Relaxed structures from a DFT study of these cases:
- an As vacancy with added F near the interface of Al2O3 on In-terminated InAs(001)
- an As vacancy near the interface of Al2O3 on In-terminated InAs(001)

They can include metastable forms and reference structures, such as a clean host or a free molecule. Learned potentials proposed many of the starting structures, and made any amorphous part.

A periodic cell (Al62As39FH2In48O104, charge +2), relaxed in r2SCAN:
256
Lattice="12.2171 0 0 0 12.2171 0 -0.1269 -0.2775 28.9809" pbc="T T T"
In 3.307 5.465 0.015
O 8.155 8.054 0.004
O 10.129 10.081 0.048
In 2.722 0.223 0.327
In 6.305 8.765 0.534
In 11.943 9.056 0.469
In 6.184 3.023 0.605
In 8.94 6.151 0.556
In 9.201 11.902 0.638
As 1.374 4.233 1.424
As 4.421 7.355 1.646
As 1.447 10.623 1.757
As 10.715 1.404 1.897
As 4.411 1.546 1.865
As 7.383 10.653 1.996
As 7.53 4.62 2.14
As 10.627 7.449 2.058
In 0.074 5.85 3.215
In 2.977 9.014 3.191
In 2.841 3.061 3.312
In 5.873 -0.019 3.44
In 9.151 2.993 3.377
In 9.045 9.085 3.369
In 0.004 12.111 3.415
In 5.879 6.089 3.487
As 1.472 7.502 4.794
As 1.449 1.485 4.925
As 7.535 1.471 4.864
As 4.367 4.509 4.939
As 10.688 4.509 4.888
As 7.488 7.615 4.926
As 4.406 10.548 4.87
As 10.593 10.615 4.886
In 9.074 6.054 6.336
In 12.129 9.032 6.323
In 5.995 2.997 6.369
In 12.117 2.975 6.44
In 5.995 9.132 6.445
In 2.932 12.117 6.395
In 9.022 12.124 6.386
In 2.928 6.083 6.466
As 4.483 1.435 7.903
As 10.544 1.448 7.915
As 7.522 4.548 7.885
As 10.543 7.607 7.92
As 1.39 10.59 7.909
As 1.381 4.54 7.978
As 4.497 7.591 7.982
As 7.498 10.662 8
In 2.964 2.985 9.385
In 9.006 2.983 9.379
In 12.044 6.088 9.444
In 2.986 9.161 9.448
In 12.039 12.107 9.391
In 5.948 -0.04 9.517
In 6.028 6.041 9.473
In 9.041 9.132 9.5
As 1.415 1.4 10.903
As 1.418 7.624 10.894
As 7.447 1.588 10.999
As 4.454 4.485 10.958
As 10.459 4.532 10.972
As 7.528 7.574 11.039
As 4.408 10.696 11.094
As 10.546 10.717 11.065
In 0.108 3.221 12.173
In 2.916 6.068 12.378
In -0.023 9.174 12.438
In 8.844 -0.019 12.476
In 5.973 9.107 12.535
In 2.866 0.036 12.631
In 5.893 3.008 12.597
In 9.06 6.09 12.605
As 10.855 7.509 13.885
As 4.321 7.589 13.944
F 9.634 1.417 14.023
As 1.475 4.467 13.986
As 7.359 4.625 14.128
As 7.471 10.691 14.064
As 1.273 10.755 14.14
As 4.411 1.455 14.231
In 9.23 9.109 15.143
In 8.511 2.677 15.357
In 0.006 5.954 15.523
In 3.151 3.287 15.625
H 8.171 7.724 15.583
In 2.869 9.166 15.608
In 5.619 6.026 15.666
In 5.739 11.897 15.729
O 7.105 1.329 16.059
O 4.708 10.073 16.185
O 11.022 9.814 16.289
In 12.069 11.604 16.251
O 3.943 5.027 16.553
O 10.983 4.946 16.709
O 1.365 6.701 16.994
O 6.404 7.491 16.954
O 3.807 7.687 17.162
O 9.148 2.614 17.3
Al 5.2 8.738 17.254
O 1.534 0.024 17.353
O 2.326 2.636 17.42
O 8.576 9.609 17.397
O 9.787 7.511 17.485
O 1.642 9.574 17.479
O 11.514 1.217 17.572
O 8.18 5.177 17.636
Al 8.008 7.884 17.587
Al 9.84 5.761 17.663
Al 2.998 6.125 17.672
Al 7.145 1.236 17.814
Al 10.574 9.097 17.853
O 5.875 0.045 17.966
Al 0.992 1.568 18.022
Al 1.211 8.025 18.158
O 8.61 0.37 18.361
Al 8.285 3.656 18.471
Al 1.954 10.993 18.496
Al 10.014 1.577 18.57
O 5.939 9.588 18.573
Al 8.734 10.881 18.586
O 6.756 2.738 18.674
O 10.502 10.654 18.784
O 11.895 8.416 18.937
O 2.585 4.861 19.02
Al 2.857 3.118 19.079
O 3.514 11.066 19.074
Al 5.188 11.104 19.067
O 2.401 7.351 19.277
O 7.66 7.556 19.343
O 5.531 5.067 19.389
O 9.925 5.726 19.425
O 1.526 2.069 19.676
O 9.184 2.822 19.752
Al 6.356 6.439 19.915
O 0.861 11.418 19.913
Al 5.82 3.486 20.016
O 8.113 10.155 20.001
O 4.24 2.588 20.084
O 11.56 3.395 20.133
O 10.692 0.842 20.181
Al 6.645 9.091 20.233
Al 11.28 11.409 20.165
O 0.19 6.184 20.327
O 5.275 7.798 20.273
Al 11.115 5 20.481
Al 1.874 5.632 20.481
Al 3.557 7.866 20.516
Al 11.632 7.81 20.621
Al 9.013 6.596 20.729
O 5.641 10.671 20.809
O 9.892 8.114 20.947
Al 10.109 2.261 21.208
Al 0.605 2.73 21.172
O 7.438 6.054 21.27
O 3.009 9.344 21.28
Al 1.666 -0.16 21.428
O 6.736 3.547 21.538
O 3.082 6.469 21.479
Al 8.976 9.685 21.489
O 10.666 10.475 21.542
O 3.42 -0.021 21.604
O 5.994 1.031 21.614
Al 4.273 1.579 21.64
O 1.579 4.201 21.615
O 10.13 5.547 21.834
O 0.319 8.249 22.012
O 7.394 8.759 21.964
Al 4.165 10.541 21.968
O 1.075 1.288 22.142
Al 6.654 11.7 22.267
O 8.856 1.683 22.357
O 8.341 11.145 22.37
O 11.344 2.701 22.469
Al 1.712 9.283 22.547
O 0.905 10.874 22.484
Al 7.123 2.144 22.567
Al 7.075 5.135 22.728
O 3.909 2.635 22.938
O 5.267 5.141 22.955
Al 4.018 6.382 22.952
O 4.842 7.894 23.095
Al 11.483 10.732 23.118
O 5.432 10.896 23.211
Al 1.408 4.587 23.384
Al 6.543 8.131 23.412
Al 9.04 0.191 23.467
O 10.92 0.176 23.517
O 8.52 4.417 23.491
O 0.043 5.646 23.497
Al 0.019 1.557 23.598
Al 10.327 5.239 23.616
O 3.08 10.352 23.619
O 7.203 0.59 23.767
Al 0.02 7.491 23.844
Al 4.83 3.708 23.904
O 1.807 8.211 23.905
O 2.803 5.558 24.027
O 7.209 6.596 24.017
O 6.439 2.891 24.145
O 11.538 9.371 24.222
O 1.032 3.112 24.267
O 10.408 6.898 24.328
Al 4.313 11.307 24.465
O 4.544 0.696 25.044
O 6.598 9.064 24.992
O 8.971 11.347 24.966
Al 8.356 3.635 25.074
Al 2.725 9.172 25.104
O 0.753 0.841 25.215
O 10.129 4.149 25.23
Al 6.537 1.288 25.321
O 4.547 4.548 25.516
Al 7.525 10.462 25.547
Al 3.396 5.933 25.702
O 0.336 7.52 25.729
Al 7.363 6.419 25.815
O 3.636 7.729 25.767
O 4.243 10.162 25.814
O 8.225 2.015 25.861
Al 1.349 2.438 25.862
Al 12.024 9.291 25.955
Al 10.491 6.97 26.081
O 1.482 10.128 26.054
O 7.312 4.632 26.151
Al 5.254 8.425 26.23
O 6.488 11.743 26.214
O 11.43 10.944 26.441
Al 0.746 11.772 26.439
O 8.786 7.143 26.542
Al 4.147 1.418 26.613
O 5.908 6.871 26.637
Al 9.743 11.2 26.572
O 5.69 2.278 26.671
O 2.817 2.423 26.7
Al 10.94 4.029 26.782
Al 5.704 4.079 26.76
O 8.464 9.988 26.948
O 0.203 3.109 26.985
O 2.298 5.644 27.05
O 10.774 8.481 27.035
O 11.4 5.708 27.061
Al 5.152 11.001 27.133
Al 0.766 6.581 27.196
Al 8.746 1.824 27.581
O 4.089 0.01 27.745
O 9.544 0.257 27.708
O 5.548 9.422 27.75
Al 9.113 8.614 27.824
O 10.071 2.947 27.877
O 0.998 0.395 27.996
H 9.056 5.029 28.089
O 5.037 4.275 28.385
O 0.974 7.562 28.573
O 7.567 1.625 28.826
In 11.934 2.073 28.79

A periodic cell (Al62As39FH2In48O104, charge +2), relaxed in r2SCAN:
256
Lattice="12.2171 0 0 0 12.2171 0 -0.1269 -0.2775 28.9809" pbc="T T T"
O 8.186 8.025 0.027
In 2.667 0.212 0.324
In 11.905 9.203 0.415
In 6.304 8.743 0.48
In 6.187 2.972 0.55
In 8.993 6.135 0.603
In 9.097 12 0.647
As 1.371 4.23 1.415
As 4.436 7.341 1.644
As 4.421 1.518 1.846
As 1.453 10.628 1.792
As 10.744 1.403 1.903
As 10.677 7.53 2.028
As 7.405 10.602 2.002
As 7.543 4.575 2.105
In 0.127 5.91 3.197
In 3.033 9.024 3.207
In 2.892 3.084 3.296
In 5.926 -0.015 3.438
In 9.202 3.014 3.386
In 9.086 9.09 3.42
In 5.926 6.074 3.471
In 0.043 12.138 3.453
As 1.529 7.523 4.818
As 1.535 1.498 4.945
As 7.596 1.478 4.874
As 10.749 4.547 4.88
As 7.543 7.584 4.945
As 4.465 10.564 4.892
As 10.645 10.628 4.921
As 4.435 4.5 4.952
In -0.017 3.012 6.435
In 6.073 3.003 6.408
In 9.146 6.053 6.389
In -0.024 9.055 6.363
In 9.092 12.152 6.42
In 3.017 6.103 6.471
In 6.062 9.132 6.455
In 3.031 12.151 6.453
As 10.635 1.485 7.927
As 1.478 10.604 7.942
As 4.62 1.437 7.996
As 7.595 4.548 7.956
As 1.485 4.557 7.984
As 4.592 7.587 8.014
As 10.625 7.611 7.971
As 7.574 10.662 8.011
In 12.133 -0.071 9.411
In 3.093 3.046 9.418
In 9.109 2.989 9.443
In -0.036 6.109 9.474
In 9.084 9.129 9.533
In 3.09 9.174 9.474
In 6.12 -0.05 9.627
In 6.113 6.055 9.562
As 1.546 1.439 10.902
As 1.593 7.593 10.948
As 10.581 4.569 10.993
As 10.657 10.685 11.046
As 7.729 1.493 11.147
As 4.56 4.496 11.082
As 7.567 7.635 11.141
As 4.508 10.69 11.146
In 0.237 3.247 12.171
In 0.145 9.211 12.397
In 2.993 0.08 12.642
In 6.053 2.904 12.598
In 3.046 6.104 12.572
In 9.229 6.191 12.617
In 5.934 9.077 12.715
In 9.166 12.09 12.719
As 11.008 7.616 13.896
As 7.502 4.631 13.983
As 1.539 4.427 14.074
As 7.489 10.722 14.134
As 1.234 10.952 14.068
As 4.579 1.44 14.299
As 4.398 7.549 14.285
F 10.456 0.412 14.493
H 8.055 7.576 15.074
In 9.159 9 15.134
In 2.849 9.488 15.442
In 0.037 5.967 15.514
In 3.334 3.309 15.632
In 8.522 3.291 15.893
In 6.11 5.888 15.911
In 5.985 12.001 15.882
In 11.819 11.802 16.092
O 10.934 9.899 16.23
O 7.279 1.627 16.303
O 4.65 10.07 16.358
O 10.621 5.283 16.47
O 4.168 5.043 16.572
O 1.533 6.641 16.939
O 6.42 7.674 16.932
O 1.518 -0.055 17.188
O 7.883 5.023 17.285
O 2.487 2.616 17.412
Al 5.034 8.672 17.389
O 1.75 9.466 17.423
O 8.48 9.962 17.392
Al 9.424 5.978 17.458
O 9.35 7.732 17.493
O 11.636 1.292 17.569
O 9.438 2.979 17.7
Al 3.102 5.982 17.663
Al 10.443 9.213 17.782
Al 1.155 1.502 17.934
Al 7.681 8.447 17.92
Al 7.316 1.365 18.034
O 6.134 0.036 18.085
Al 1.119 7.968 18.057
O 3.907 7.526 18.161
Al 1.992 10.954 18.364
O 8.8 0.624 18.602
O 6.042 9.514 18.594
O 11.709 8.3 18.694
Al 8.769 11.114 18.693
Al 10.434 1.939 18.782
Al 8.404 3.906 18.823
O 10.508 10.71 18.786
O 6.957 2.836 18.937
O 3.582 11.09 18.917
O 2.559 4.871 18.997
Al 2.901 3.128 19.103
Al 5.258 11.082 19.051
O 9.418 5.486 19.236
O 5.556 5.082 19.444
O 1.807 7.407 19.547
O 7.541 7.571 19.483
O 1.652 1.949 19.628
O 11.688 3.263 19.613
O 0.897 11.399 19.799
O 8.112 10.154 20.002
O 4.289 2.59 20.096
Al 5.829 3.524 20.133
O 12.044 5.926 20.133
Al 6.21 6.496 20.082
Al 11.332 11.409 20.15
O 9.35 3.139 20.21
Al 3.445 7.814 20.193
O 10.775 0.871 20.318
Al 10.758 4.646 20.281
Al 1.641 5.688 20.38
Al 11.577 7.646 20.421
Al 6.593 9.106 20.399
O 5.211 7.873 20.469
Al 8.887 6.584 20.732
O 9.853 8.055 20.831
O 5.626 10.663 20.8
Al 0.547 2.666 20.961
O 2.988 9.299 21.143
Al 1.678 -0.178 21.331
O 3.066 6.415 21.309
O 7.341 6.06 21.362
O 3.421 -0.06 21.545
Al 9.975 2.049 21.461
O 1.45 4.177 21.474
Al 8.992 9.668 21.489
O 10.648 10.466 21.492
Al 4.255 1.54 21.632
O 5.984 0.998 21.685
O 6.698 3.526 21.665
O 9.988 5.457 21.696
O 0.234 8.115 21.845
Al 4.117 10.46 21.944
O 1.02 1.258 22.036
O 7.401 8.765 22.041
O 11.344 2.761 22.298
Al 1.624 9.172 22.321
O 0.881 10.816 22.335
Al 6.644 11.667 22.344
O 8.348 11.127 22.419
O 8.769 1.625 22.608
Al 7.033 2.11 22.69
Al 6.994 5.119 22.8
Al 3.93 6.394 22.832
O 3.825 2.602 22.906
O 5.178 5.129 22.941
Al 11.48 10.751 23.046
Al 1.317 4.559 23.25
O 4.782 7.868 23.176
O 5.395 10.82 23.191
O -0.053 5.615 23.389
O 10.898 0.194 23.469
Al 0.035 1.568 23.515
O 8.453 4.394 23.526
Al 10.25 5.219 23.5
Al 6.483 8.123 23.469
O 3.049 10.334 23.538
Al 8.991 0.085 23.657
Al -0.061 7.469 23.704
O 1.744 8.177 23.743
O 7.128 0.472 23.881
Al 4.718 3.696 23.881
O 2.716 5.521 23.926
O 7.124 6.566 24.06
O 11.506 9.35 24.08
O 6.3 2.827 24.202
O 0.955 3.102 24.186
O 10.309 6.881 24.198
Al 4.266 11.271 24.427
O 4.484 0.654 25.041
Al 2.671 9.134 24.951
O 6.549 9.062 25.028
O 0.758 0.835 25.138
Al 8.346 3.632 25.123
O 8.99 11.241 25.121
O 10.105 4.136 25.207
Al 6.456 1.246 25.382
O 4.461 4.542 25.497
Al 3.289 5.918 25.615
O 0.249 7.507 25.599
Al 7.472 10.465 25.62
O 3.545 7.704 25.7
Al 1.299 2.442 25.795
Al 7.263 6.38 25.841
Al 11.982 9.295 25.816
O 4.188 10.128 25.77
O 8.162 1.998 25.866
Al 10.429 6.959 25.947
O 1.449 10.108 25.9
O 7.233 4.595 26.169
Al 5.15 8.415 26.214
O 6.413 11.737 26.286
O 11.431 10.933 26.365
Al 0.736 11.749 26.353
O 8.733 7.044 26.517
Al 4.058 1.387 26.597
O 2.773 2.451 26.622
O 5.611 2.236 26.729
Al 5.611 4.042 26.739
O 5.841 6.886 26.682
Al 10.913 4.043 26.761
O 10.604 8.548 26.777
O 0.17 3.105 26.942
Al 9.772 10.926 26.86
O 2.223 5.67 27.011
O 11.353 5.739 26.993
Al 0.704 6.635 27.103
O 8.247 9.914 27.069
Al 5.045 10.968 27.121
Al 8.746 1.758 27.547
O 3.976 -0.018 27.718
O 9.558 0.217 27.709
Al 9.016 8.494 27.711
O 10.041 2.921 27.83
O 5.39 9.394 27.77
O 0.977 0.369 27.93
H 9.154 5.036 28.128
O 4.998 4.255 28.381
O 0.855 7.754 28.376
In 11.885 2.007 28.713
O 10.047 9.973 28.722
O 7.6 1.532 28.842
In 3.154 5.179 28.954

A periodic cell (Al62As39FH2In48O104, charge +1, net moment 1 μB), relaxed in r2SCAN:
256
Lattice="12.2171 0 0 0 12.2171 0 -0.1269 -0.2775 28.9809" pbc="T T T"
O 8.171 8.021 0.015
In 2.67 0.212 0.323
In 11.9 9.192 0.422
In 6.295 8.746 0.486
In 6.184 2.983 0.56
In 8.979 6.137 0.611
In 9.097 11.984 0.641
As 1.361 4.239 1.409
As 4.418 7.345 1.637
As 4.41 1.526 1.847
As 1.435 10.635 1.792
As 10.721 1.404 1.893
As 10.657 7.535 2.038
As 7.387 10.611 1.996
As 7.529 4.583 2.119
In 0.098 5.905 3.211
In 3.001 9.018 3.21
In 2.864 3.079 3.3
In 5.903 -0.017 3.444
In 9.175 3 3.4
In 9.057 9.098 3.428
In 5.893 6.074 3.475
In 0.004 12.137 3.452
As 1.5 7.519 4.824
As 1.484 1.505 4.935
As 7.563 1.471 4.889
As 10.722 4.537 4.884
As 7.504 7.593 4.937
As 4.432 10.561 4.885
As 10.61 10.632 4.931
As 4.396 4.504 4.95
In 6.022 2.996 6.417
In 9.106 6.055 6.375
In 12.148 9.044 6.377
In 2.972 12.145 6.432
In 12.169 3.014 6.464
In 2.977 6.095 6.493
In 6.013 9.121 6.464
In 9.059 12.151 6.45
As 10.602 1.487 7.947
As 7.546 4.563 7.929
As 1.444 10.595 7.933
As 4.498 1.468 7.972
As 1.45 4.562 8.014
As 4.549 7.579 8.033
As 10.6 7.57 7.967
As 7.523 10.645 8.017
In 12.163 -0.036 9.424
In 9.113 3.076 9.43
In 5.966 -0.065 9.544
In 3.006 3.048 9.513
In 12.133 6.074 9.539
In 9.027 9.056 9.511
In 3.03 9.161 9.496
In 6.073 6.038 9.582
As 1.434 1.505 10.985
As 7.512 1.603 10.963
As 1.519 7.615 10.985
As 10.631 10.647 10.954
As 4.528 4.51 11.133
As 10.592 4.531 11.053
As 7.538 7.582 11.175
As 4.451 10.677 11.156
In 8.829 12.013 12.238
In 0.049 9.207 12.465
In 2.93 0.107 12.623
In 11.991 2.845 12.584
In 2.971 6.103 12.607
In 6.024 2.944 12.696
In 9.196 6.099 12.658
In 5.883 9.033 12.717
As 1.498 4.354 14.025
As 10.954 7.583 13.951
As 7.49 10.734 14.032
As 1.162 10.994 14.091
As 7.663 4.434 14.168
As 4.543 1.407 14.324
As 4.389 7.509 14.323
H 8.033 7.646 15.118
F 10.252 0.944 15.22
In 9.139 9.067 15.156
In 2.833 9.485 15.401
In 0.132 5.952 15.514
In 8.918 2.609 15.632
In 3.306 3.33 15.622
In 5.976 11.917 15.872
In 6.271 5.742 16.101
O 10.928 9.963 16.24
In 11.804 11.886 16.17
O 7.316 1.434 16.268
O 4.644 10.071 16.352
O 4.242 5.005 16.612
O 10.81 5.441 16.667
O 1.627 6.641 16.943
O 6.426 7.665 16.93
O 1.539 -0.036 17.205
O 8.31 10.055 17.28
O 2.508 2.623 17.436
O 7.924 5.191 17.401
Al 5.035 8.654 17.366
O 1.764 9.466 17.414
Al 9.489 6.074 17.501
O 9.376 7.844 17.543
O 9.475 2.961 17.599
O 11.678 1.305 17.672
Al 3.171 5.963 17.675
Al 10.565 9.205 17.784
Al 7.671 8.498 17.91
Al 7.291 1.341 18.019
Al 1.194 1.512 17.982
O 6.08 0.049 18.104
Al 1.195 7.95 18.063
O 3.935 7.519 18.195
Al 1.991 10.95 18.361
O 8.779 0.621 18.606
O 6.003 9.503 18.603
Al 8.738 11.107 18.622
Al 8.435 3.931 18.672
O 11.788 8.308 18.71
Al 10.43 1.983 18.803
O 6.971 2.867 18.846
O 10.481 10.7 18.763
O 2.594 4.875 19.017
O 3.562 11.074 18.959
Al 2.94 3.136 19.113
Al 5.24 11.074 19.057
O 9.493 5.512 19.252
O 5.555 5.091 19.436
O 7.55 7.588 19.471
O 11.726 3.28 19.642
O 1.839 7.415 19.577
O 1.701 1.956 19.671
O 0.88 11.407 19.79
O 8.126 10.126 19.952
O 4.334 2.592 20.087
O 9.364 3.116 20.113
Al 5.877 3.528 20.093
Al 6.242 6.497 20.062
Al 11.31 11.427 20.123
O 12.09 5.942 20.161
Al 3.479 7.809 20.206
O 10.767 0.881 20.323
Al 10.801 4.674 20.265
Al 1.678 5.692 20.395
Al 11.619 7.655 20.432
Al 6.602 9.097 20.388
O 5.238 7.859 20.504
Al 8.924 6.571 20.722
O 9.884 8.048 20.832
O 5.644 10.666 20.804
Al 0.571 2.679 20.983
O 3.016 9.292 21.16
Al 1.677 -0.167 21.317
O 7.372 6.056 21.345
O 3.096 6.412 21.325
Al 9.972 2.079 21.434
O 3.425 -0.05 21.545
O 1.477 4.183 21.496
Al 9.005 9.666 21.453
O 10.661 10.465 21.47
Al 4.272 1.548 21.618
O 6.729 3.52 21.637
O 5.994 0.996 21.677
O 10.014 5.434 21.7
O 0.256 8.129 21.865
Al 4.126 10.476 21.937
O 1.02 1.259 22.048
O 7.42 8.772 22.033
O 11.34 2.765 22.307
Al 1.653 9.182 22.337
O 0.899 10.82 22.331
Al 6.652 11.66 22.322
O 8.359 11.133 22.379
O 8.78 1.631 22.589
Al 7.046 2.107 22.673
Al 7.022 5.114 22.779
Al 3.963 6.386 22.839
O 3.841 2.605 22.898
O 5.209 5.12 22.939
Al 11.493 10.748 23.026
O 4.801 7.856 23.213
O 5.403 10.825 23.188
Al 1.338 4.566 23.263
O -0.03 5.621 23.405
O 10.904 0.184 23.464
Al 0.027 1.569 23.517
O 8.469 4.385 23.519
Al 10.274 5.212 23.5
Al 6.507 8.119 23.459
O 3.055 10.336 23.541
Al 9.002 0.08 23.63
Al -0.046 7.476 23.707
O 1.755 8.184 23.761
O 7.144 0.465 23.869
Al 4.737 3.693 23.877
O 2.741 5.525 23.933
O 7.157 6.564 24.044
O 11.514 9.359 24.08
O 6.316 2.82 24.188
O 0.964 3.105 24.19
O 10.321 6.878 24.195
Al 4.275 11.274 24.422
O 4.493 0.655 25.035
Al 2.679 9.141 24.965
O 6.562 9.061 25.019
O 0.749 0.842 25.145
Al 8.358 3.625 25.114
O 8.997 11.233 25.1
O 10.118 4.128 25.203
Al 6.469 1.244 25.368
O 4.474 4.537 25.494
Al 3.309 5.922 25.621
O 0.252 7.515 25.606
Al 7.478 10.466 25.604
O 3.545 7.711 25.72
Al 1.304 2.444 25.798
Al 7.278 6.374 25.825
Al 11.985 9.303 25.815
O 4.198 10.131 25.765
O 8.172 1.995 25.86
Al 10.437 6.963 25.944
O 1.453 10.117 25.91
O 7.246 4.59 26.16
Al 5.163 8.412 26.199
O 6.421 11.735 26.276
O 11.433 10.938 26.373
Al 0.735 11.758 26.361
O 8.741 7.039 26.517
Al 4.071 1.384 26.593
O 2.78 2.442 26.622
O 5.621 2.235 26.715
Al 5.624 4.039 26.736
O 5.846 6.874 26.651
Al 10.921 4.042 26.759
O 10.603 8.555 26.77
Al 9.767 10.924 26.841
O 0.185 3.119 26.948
O 2.231 5.668 27.007
O 11.356 5.74 26.99
Al 0.71 6.632 27.103
O 8.249 9.911 27.054
Al 5.057 10.965 27.117
Al 8.748 1.759 27.546
O 3.988 -0.022 27.717
O 9.533 0.204 27.701
Al 9.015 8.495 27.71
O 10.052 2.914 27.822
O 5.403 9.387 27.758
O 0.98 0.379 27.936
H 9.162 5.027 28.145
O 5.001 4.255 28.373
O 0.852 7.739 28.388
In 11.907 2.036 28.733
O 10.038 9.957 28.726
O 7.594 1.554 28.834
In 3.154 5.18 28.951
